First-principles data

Task: estimate the rev-vdW-DF2 result for the reaction Al(CH3)2Cl2* → Al(CH3)Cl2* + CH3* on Al/Co-terminated CoAl(110) (remark: this method puts whole depositions too far uphill; a bond is so stretched that an adsorbate may be little more than its pieces; a pose with a barely broken bond is lower).
Answer: surface reaction energy ΔE, each adsorbate in its own cell -0.06 eV

Task: estimate the r²SCAN+rVV10 result for a Br atom (in Br3Si; bonded to Si) of reacted SiBr4 (split into Br3Si (on Cu) and Br (on Cu)) on clean Cu(111) surface (coverage 1.14 per nm²) (remark: other products may be lower).
Answer: internuclear distance of the bromine-silicon bond 2.25 angstrom and height along the surface normal, measured from the adsorbate-free slab's topmost heavy atom 3.4 angstrom

Q: What does r2SCAN give for the (30-31) twin boundary in WC-type WC?
A: The d_min(C-C) is 1.49 angstrom, the nearest-neighbor C-W distance (shortest) is 2.11 angstrom and the d_min(W-W) is 2.67 angstrom.

Q: What does PBEsol give for hexagonal ZrIr3B4 in P6_3/m (r2SCAN structure)?
A: The (ρ₀λ)_a, constant mean free path is 30.0 ×10⁻¹⁶ Ω m², the ρ₀λ product along c (constant mean free path approximation) is 11.1 ×10⁻¹⁶ Ω m² and the ρλ product (constant mean free path, from the direction-averaged conductivity) is 19.1 ×10⁻¹⁶ Ω m².

Q: What does PBE0-D3(BJ) give for the gas-phase reaction Ru(CH2CHCHCH2)(CO)3 → Ru(CO)3 + CH2CHCHCH2 (remark: not checked against measurements)?
A: The ΔH_rxn at 298 K is 271.8 kJ mol⁻¹ and the ΔS at 298 K and 1 bar is 204 J/(mol K).

Q: What does optB88-vdW on rev-vdW-DF2 geometries give for an ordered monolayer of the thiol C12H26S (R-SH → RS* + ½ H2, R = dodecyl) on bare Ir(111) surface (4.49 molecules per nm², 2 per cell) (remark: this kind of calculation missed its lab check; such changes were mostly too negative; noisy by about 0.05 eV)?
A: The work-function modification Δϕ due to the coating is -2.07 eV.

Task: estimate the LDA result for polar orthorhombic (Pca21) ZrO2 with Ge on 3.12% of the cation sites and Ti on 3.12% of the cation sites (stress-free, one quasi-random Zr30GeTiO64 cell, single domain, axis 1 the long one and 3 along the polarization as counted from fluorite) (remark: not checked against measurements).
Answer: stiffness coefficient C11 358 GPa, stiffness coefficient C22 379 GPa, stiffness coefficient C33 372 GPa, stiffness coefficient C23 127 GPa, stiffness coefficient C13 112 GPa and stiffness coefficient C12 141 GPa

Task: estimate the DD-PBE0 result for missing oxygen atom in an amorphous InGaZnO4 network quenched at 3 K/ps (168-atom sample no. 6) (remark: a learned potential made the glass; not checked against measurements).
Answer: percolation threshold energy for long-range hopping above the most stable site, charge state +2 1.54 eV

Q: What does LAK on r²SCAN geometries give for an H on metal at interstitial H (charge -1) in a-In–Ga–Zn–O with cation ratio In:Ga:Zn = 4:1:1 (remark: such values missed their lab check, which had only other elements; a learned potential made the glass; some sites aren't minima in HSE06; some sites include a lasting rearrangement of the glass; most sites probably have a lower form)?
A: The size of the quadrupole coupling C_Q of ²H (mean over the 4 sites where it's bonded to 1 In and 1 Zn) is 0.062 MHz.

Task: estimate the a mean-field microkinetic model on RPBE//rev-vdW-DF2 (worse than guessing on published processes) result for thermal ALD of ruthenium on the (10-15) face of ruthenium by sequential exposure to Ru(p-cymene)(chd) and NH3 (doses: 10 Pa for 2 s then 100 Pa for 10 s, with 5 s purges, chd: 1,3-cyclohexadiene, cymene: p-cymene) (remark: this model missed its lab check; every site acts as a step edge in the model; the precursor already loosens a ligand as it lands; the model has no sink for the precursor's carbon, so any that stays limits growth; unlimited, CVD-like growth from an endless supply of gas, with solid C favoured).
Answer: net Ru deposition per ALD cycle at 200 °C 45 atoms/nm², net Ru deposition per ALD cycle at 300 °C 5700 atoms/nm² and net Ru deposition per ALD cycle at 400 °C 16000 atoms/nm²

Task: estimate the optB88-vdW//rev-vdW-DF2 result for HBr adsorbed on Si-terminated t-WSi2(112) (remark: the same calculation in rev-vdW-DF2 missed its lab check).
Answer: ΔE_ads (negative for stable adsorption) -0.34 eV

Q: What does optB88-vdW//rev-vdW-DF2 give for the decomposition of adsorbed AlH(N(CH3)2) to adsorbed Al(N(CH3)2) and an adsorbed hydrogen atom on the Al/Rh-terminated (110) surface of RhAl (remark: this method puts whole depositions too far uphill)?
A: The surface reaction energy ΔE, each adsorbate in its own cell is -0.08 eV.

Task: estimate the LC-ωPBE-D3(BJ)/SMD//B3LYP-D4 result for Si–N bond cleavage in Si(OH)3-NH2 (a silicon nitride cluster model) by OH⁻ with N(CH3)4⁺ in aqueous solution (3 further explicit waters, etchant at 1 mol/L, its parts already together, an alternative to the lowest path found, associative path) (remark: this method missed its lab check; ωB97M-V's Si-N barriers are far below those from measured etch rates).
Answer: maximum Gibbs energy rise from the reactants or any minimum to a later transition state at 25 °C 58.1 kJ mol⁻¹

Q: What does PBEsol on r²SCAN+rVV10 geometries give for Sc-doped rutile TiO2 (3 Sc on Ti sites and 1 on interstitial sites per 12 f.u.) (lowest arrangement found, stress-free, space group P1, the ideal rutile cell's axes a ≤ b) (remark: not checked against measurements; the rutile cell can't hold a distortion that may lower it)?
A: The average BEC of O along a is -2.56 e, the mean Born charge of oxygen in the b direction is -2.78 e and the avg. O Born effective charge (BEC, cc component) is -3.14 e.

Q: What does r2SCAN give for a Ga atom (bonded to 5 O; to 4 O without the defect; 3.61 Å from the defect) at interstitial H (charge -1; as H on metal; nearest metals Zn at 1.7 Å, Zn at 1.8 Å, Zn at 1.9 Å, Ga at 3.1 Å and Ga at 3.5 Å) in amorphous Ga-Zn-O with Ga:Zn = 2:1 (remark: such values missed their lab check; a learned potential made the glass; usually not the lowest form at this charge; includes a lasting rearrangement of the glass; the sign means little, as η is near 1)?
A: The C_Q (e²qQ/h) of ⁷¹Ga is 15.2 MHz and the electric field gradient asymmetry parameter is 0.94.

Task: estimate the r²SCAN+rVV10 result for the etch step (*Si)2(*SiF)SiF + F2(g) → (*Si)(*SiF)SiF2 + *SiF (F2 breaking the Si-Si back bond; biaxially strained by +2%) on F-terminated Si(100)-(2×1) (one F per dimer atom) (1.23 nm² cell).
Answer: Δμ_⊥ per cell (outward positive, post-step minus pre-step surface, any gas product gone) -0.08 e Å

Q: What does RPBE on r²SCAN+rVV10 geometries give for a wurtzite Zn0.67Mg0.33O(0001) thin-film capacitor with its top and bottom Al(111) electrodes shorted together (8 cation planes thick, ordered alloy with zigzag chains of the rarer cation, fcc Al strained to fit the film, single domain) (remark: not checked against measurements; an electrode reconstructed; an interface reacted; carriers spilled into the film in r2SCAN+rVV10, so barriers and fields reflect a pinned band edge, not the interface)?
A: The internal electric field along the film normal (positive along the polarization) is -0.3 MV/cm.

Q: What does r²SCAN + T-matrix and Boltzmann transport give for Er replacing Ga in β-Ga2O3 (octahedral Ga site, neutral, 1e20 defects/cm³, 300 K, relaxation-time approximation) (remark: this method missed its lab check)?
A: The phonon frequency at 50% cumulative lattice thermal conductivity is 2.1 THz and the phonon mean free path Λ corresponding to a normalized cumulative thermal conductivity of 50% is 48 nm.

Q: What does RPBE-D3//r²SCAN+rVV10 give for HfCp(NMe2)3 adsorbed on α-quartz SiO2(0001) with 9.7 geminal silanols per nm² (coverage 0.70 per nm², reacted: HfC11H25N3 (with H2 from the surface, on O)) (remark: the same calculation in r2SCAN+rVV10 missed its lab check; other products may be lower)?
A: The reactive adsorption energy from the gas (negative if exothermic) is -1.86 eV.

Task: estimate the RPBE ΔSCF on r²SCAN+rVV10 geometries result for an N atom (in C6H18N3Sn; bonded to 2 C and Sn, and to Ti of the surface; one of 2 alike) of reacted Sn(NMe2)4 (split into C6H18N3Sn (on Ti) and C2H6N (on Ti)) on clean (100)-oriented TiN surface (coverage 0.86 per nm²) (remark: its lab check passed, but had no case like this; other products may be lower; the hole is probably overscreened in this small cell).
Answer: N 1s core-level binding energy relative to E_F (calibrated against one experimental peak) 398.78 eV and E_B(N 1s) − E_B(substrate N 1s) 1.57 eV

Task: estimate the r2SCAN result for an O atom (bonded to 1 In and 2 Ga; 3.77 Å from the defect) at an O vacancy holding two H (charge +2; as one H on metal and a hydroxyl; the missing O was bonded to 3 In; nearest metals In at 2.0 Å, In at 2.2 Å, In at 2.2 Å, Ga at 3.0 Å and Zn at 3.1 Å) in a-In–Ga–Zn–O with cation ratio In:Ga:Zn = 4:2:3 (remark: such values missed their lab check; a learned potential made the glass).
Answer: C_Q (e²qQ/h) of ¹⁷O 4.56 MHz and electric field gradient asymmetry parameter 0.43

Q: What does rev-vdW-DF2//r²SCAN+rVV10 give for the reaction OH* + Hacac → acac* + H2O (Hacac = acetylacetone (enol)) on disordered RuO2 on Ru(0001) with an OH density of 3.8 nm⁻² (ruthenium native-oxide model) (1.57 nm² cell) (remark: r2SCAN+rVV10 missed its lab check on barriers; an unconfirmed saddle; its electronic state is in doubt; one patch of a glass that a learned potential made)?
A: The activation energy from the adsorbed state is 0.70 eV and the E_TS relative to the separated reactants is -0.28 eV.

Task: estimate the RPBE//rev-vdW-DF2 result for ScBr3* on Al/Sc-terminated Al3Sc(111) (remark: the same calculation in rev-vdW-DF2 missed its lab check on binding energies).
Answer: harmonic free energy of adsorption at 10 Pa and 200 °C -0.58 eV, harmonic free energy of adsorption at 10 Pa and 300 °C -0.31 eV and harmonic free energy of adsorption at 10 Pa and 400 °C -0.04 eV

Q: What does r2SCAN give for As replacing Be in wurtzite BeO?
A: The net atomic charge of As from Bader analysis, defect charge state +3 is 2.85 e, the net atomic charge of As from Bader analysis, defect charge state +2 is 2.17 e, the net atomic charge of As from Bader analysis, defect charge state +1 is 1.74 e, the net atomic charge of As from Bader analysis, defect charge state 0 is 1.14 e, the net atomic charge of As from Bader analysis, defect charge state -1 is 0.53 e and the net atomic charge of As from Bader analysis, defect charge state -3 is -0.80 e.

Task: estimate the CCSD(T)//ωB97X-D3(BJ) result for the gas-phase dissociative electron attachment e⁻ + BH2(NMe2) → BH(NMe2)⁻ + H (remark: not checked against measurements).
Answer: 0 K thermochemical threshold energy 4.57 eV

Q: What does HSE06 give for manganese substituting for tungsten next to one hydrogen adatom in free-standing monolayer 2H-WSe2 (remark: the same atoms are lower as another defect; may be a broken-symmetry spin state; such sites, shapes and spins missed their lab check)?
A: The total spin magnetisation (q = +1) is 1 μ_B and the total spin magnetisation (q = 0) is 2 μ_B.

Task: estimate the r2SCAN result for O-deficient, Dy-doped monoclinic ZrO2 (P21/c), 12.5% of cation sites holding Dy and 3.12% of O sites empty for charge neutrality (stress-free, one quasi-random Zr28Dy4O62 cell) (remark: not checked against measurements).
Answer: average high-frequency dielectric constant ε_∞ 4.70

Q: What does HSE06 give for O-site vacancy in 3:1 In:Ga amorphous oxide (cation atomic ratio) (180-atom sample no. 7, Fermi level at the conduction band minimum, against ½O2) (remark: a learned potential made the glass; not checked against measurements)?
A: The E_f + E_m (lowest formation energy, long-range migration barrier), q = +2 is 2.76 eV.

Task: estimate the r²SCAN-D4//ωB97X-D3(BJ) result for the electron-attachment-induced cleavage of vapor-phase SeO2Cl2 into neutral SeO2Cl and the atomic chlorine anion (remark: not checked against measurements).
Answer: 0 K thermochemical threshold energy -1.64 eV

Task: estimate the ωB97M-V//ωB97X-D3(BJ) result for the gas-phase dissociation Hhfac → hfac + H (parent molecule: hexafluoroacetylacetone (enol), hfac: the neutral radical of the hexafluoroacetylacetonato ligand) (remark: not checked against measurements).
Answer: D_0 4.19 eV

Q: What does scalar-relativistic LDA give for an isolated system of one neutral sodium atom and one neutral tin atom (lowest electronic state found, relative to the separate atoms) (remark: not checked against measurements)?
A: The potential energy of interaction with the atoms 1.2 Å apart is 38.91 eV, the potential energy of interaction with the atoms 1.3 Å apart is 25.63 eV, the potential energy of interaction with the atoms 1.4 Å apart is 17.22 eV, the potential energy of interaction with the atoms 1.5 Å apart is 11.72 eV, the potential energy of interaction with the atoms 1.6 Å apart is 7.992 eV and the potential energy of interaction with the atoms 1.8 Å apart is 3.483 eV.

Task: estimate the PBE0-D3(BJ)//ωB97X-D3(BJ) result for dissociative ionization of gaseous LuOF into LuF + O⁺ + 2 e⁻ by electron impact (remark: not checked against measurements).
Answer: 0 K thermochemical threshold energy 18.92 eV